Simulation summary

At the r2SCAN+rVV10 level, the (113) surface of orthorhombic Al2In2Pd7Pt [Pmm2, #25] shows a γ_surf of 1.65 J/m^2. According to the study of doping limits (r2SCAN+rVV10, against HSE06's band edges), trigonal ordered HfTe0.5S1.5 [P-3m1, #164] has a VBM-referenced Fermi energy at the hole-doping limit of 0.26 eV and an n-type dopability limit below the conduction-band minimum (CBM) of -1.31 eV. At the r²SCAN level, the (102) surface of tetragonal Hf2NiRuSb2 [I-42d, #122] (non-spin-polarized) shows a γ_surf of 1.79 J/m^2. At the r²SCAN level, the (20-21) surface of hexagonal Ir2SbSn2 [P63/mmc, #194] shows a γ_surf of 1.11 J/m^2. At the r2SCAN+rVV10 level, tetragonal BiScSe [P4/nmm, #129] shows a volumetric mass density of 7.31 g/cm^3, an energy above the lowest-energy combination of other phases of 112 meV/atom, an E_coh of 4.34 eV per atom and a density of states at the Fermi level of 0.46 per eV per atom. At the r²SCAN level, hexagonal HfN3Sc2 [P63/mmc, #194] shows a maximum local magnetic moment of 0.13 μ_B, a saturation magnetic polarisation J_s of 0.08 T and a spin polarization ratio at the Fermi energy (absolute value) of 3 %. At the r2SCAN+rVV10 level, a neutral vacant Te site in tetragonal Ba9Hg2Te9 [I4/mmm, #139] (Te-rich growth conditions) shows a formation energy E_f of 3.54 eV. At the r²SCAN level, monoclinic Ca2Mo2O12RbRe [C2/c, #15] shows an elongation of the crystal's equilibrium form of 1.04, a Wulff shape flatness of 1.1, a surface area fraction of the dominant form on the equilibrium crystal shape of 36 %, a surface energy weighted by Wulff facet area fractions of 0.33 J/m^2, an E_f of a 5 nm nanoparticle of -2.394 eV per atom and a Wadell sphericity of the Wulff polyhedron of 0.92.